DFT results

* rhenium ditelluride (ReTe2) (space group Pa-3), (110) slab, 6.9 Å thick: GGA-PBE density of states within about 0.2 eV of the Fermi energy 1.044 states/eV per atom
* AgP2VSe6 (space group C2), 2D form, 1L: GGA-PBE CBM depth below vacuum 4.9 eV
* ordered Ta0.5Nb0.5P (space group Pc): PET-MAD-S 1.6 (machine-learned potential) volume per atom 16 Å3/atom
* ordered Sc0.6Al0.4N (space group C2/m): GGA-PBE (remark: doubtful) electron band mass 0.32 m0
* ordered Hf0.5Zr0.5S3 (space group Pm), 2D form, 2 monolayers: GGA-PBE (remark: doubtful) CBM depth below vacuum 5.1 eV
* Mo3VN4 (space group P-3m1), neutral vacant Mo site (Va_Mo) (site 1 of 2), 32-atom supercell, referenced to the pure elements: vdW-DF (remark: doubtful: it includes the strain energy of another functional's geometry) energy of formation 0.8 eV
* ordered Hf0.25Zr0.5Ti0.25O2 (space group C222): GGA-PBEsol theoretical max. energy gap near EF 3.034 eV, theoretical E_LUMO − E_HOMO 3.034 eV
* WSTe (space group P-3m1), sheet, 5 layers: DFT-LDA (remark: doubtful) CBM depth below vacuum 5.0 eV
* Tl2Au (space group I4/mcm), neutral vacant Au site (Va_Au), supercell size: 24 atoms, chemical potential limit: Tl-rich: r²SCAN energy of formation 0.2 eV
* wurtzite MgO (space group P63mc), (10-10) surface, 8.6 Å film: DFT-LDA CBM depth below vacuum 2.8 eV [lab value: MgO (Fm-3m): electron affinity 1.2 eV]
* zincblende Si0.5Ge0.5, neutral vacant Si site (Va_Si), 54-atom supercell: r²SCAN (remark: doubtful) net magnetic moment of the simulation cell (spin only) 0.250 μ_B, maximum site-projected spin moment 0.016 μ_B
* PtPdSi (space group I-4m2), neutral Pd-on-Si antisite, 24-atom cell, from the pure elements: GGA-PBEsol energy of formation 3.1 eV
* ordered Ga0.25Al0.75P0.25As0.75 (11-20) surface (space group R3m), 10.0 Å thick: r²SCAN (remark: doubtful: it includes the strain energy of another functional's geometry) surface energy γ 0.9 J m⁻²
* CoFeLi2P2 (space group P-4m2), Na incorporated on the Li sublattice (Na_Li), sublattice concentration 1/8: GGA-PBE length of lattice vector a 3.690 Å, c-axis lattice parameter 5.970 Å, ⟨d⟩ from the doped site to its 9 NNs 2.821 Å, relative change in mean atomic volume 3.263 %
* ordered Hf0.75Zr0.25N (space group Cm), neutral C at an interstitial site (C_i), 40-atom supercell: GGA-PBE density of states within about 0.4 eV of the Fermi energy 0.247 states/eV per atom
* Cd3Mg4O7 (space group C2/m): GGA-PBEsol mh* (harmonic average over directions) 1.196 m0
* CuBaO3 (space group P6_3/mmc): AM05 (remark: doubtful: it includes the strain energy of another functional's geometry) E_form -1.4 eV atom⁻¹
* Nb2TaN3 (space group Amm2), W incorporated on the Ta sublattice (W_Ta), 20% W doping: GGA-PBE density of states within about 0.4 eV of the Fermi energy 0.090 states/eV per atom
* macedonite (lead titanate): optB86b-vdW theoretical max. energy gap near EF 1.712 eV, theoretical E_LUMO − E_HOMO 1.712 eV
* alpha-strontium disilicide, Ge incorporated on the Si sublattice (Ge_Si), sublattice concentration 1/16: r²SCAN length of lattice vector a 6.557 Å, ⟨d⟩ from the doped site to its 3 NNs 2.461 Å, relative change in mean atomic volume 0.591 %
* Ga2Al5As7 (space group P1): revPBE theoretical max. energy gap near EF 1.519 eV, theoretical E_LUMO − E_HOMO 1.519 eV
* NbCu (space group P63/mmc), (11-20) surface, 8.0 Å film: RPBE electron work function 4.4 eV
* Sn3SSe5 (space group Cm), 2D form, 4 monolayers: PBEsol+D3 (remark: doubtful) ionization potential 5.8 eV
* NbTaC (space group C2/m), at a (11-20) biaxial strain of +1.5%: GGA-PBE theoretical E_LUMO − E_HOMO 0.000 eV